La4Ga6O15 in Ima2 by r2SCAN+rVV10 → magnetic moment per atom 0.0 Bohr magnetons per atom
monoclinic Zr₈N₇ in C2/m by r2SCAN meta-GGA → compression modulus 237 GPa
(0001) trigonal Al₃SbTe₂ surface in P3m1 by r2SCAN+rVV10 → surface energy 0.1 J m⁻²
(100) tetragonal TlLaW₂O₈ surface in I4̄ by r2SCAN meta-GGA → surface energy 0.6 J m⁻²
tetragonal Er₅Pd₂Au in P4/ncc by r2SCAN meta-GGA → atomic volume 24 Å³ per atom
Zn9In(CN2)10 in P1 by SCAN → atomic volume 13 Å³ per atom
(311) cubic Cs₁₆Ag₇Bi₈GaCl₄₈ surface in Fm3̄m by r2SCAN meta-GGA (remark: perhaps lowered by a distortion) → surface energy 0.2 J m⁻²
(111) cubic LiTiPt₂ surface in Fm3̄m by r2SCAN meta-GGA → workfunction 3.8 eV